DFT results

| Compound | Symmetry | System | Method | Elastic Debye temperature [K] |
|---|---|---|---|---|
| K2Li2HfTe4 | C2/m | - | HISS | 190.8 |
| KScTe₂ | P6₃/mmc | - | r²SCAN | 222.7 |
| HfRhPb | Pnma | on the lattice of HfRhGe | GGA-PBEsol | 270.6 |
| RbIBr | Cm | - | r²SCAN | 80.82 |
| RhCo3Ni | Imm2 | - | MACE-MPA-0 (machine-learned potential) | 497.5 |
| V₂Au | C2/m | - | r²SCAN | 316.6 |
| Ga₄AsSb₃ | I-42m | - | r²SCAN | 284.2 |
| PtNi7B4 | Cmm2 | - | r²SCAN | 485.7 |
| ZnSnGePAs | P1 | - | r²SCAN | 321.2 |
| BaIrGa₂ | R-3m | - | SevenNet-0 (machine-learned potential) | 144.3 |
| Zr₄Ti₂TaBi | Amm2 | - | GGA-PBEsol | 211.8 |
| TlGeBiI₆ | P312 | - | GGA-PBEsol | 92.19 |